Simulation summary

Pd$_{3}$AgS$_{4}$ (121) (P4$_{2}$/m)
functional: r2SCAN
work function Φ: 5.59 eV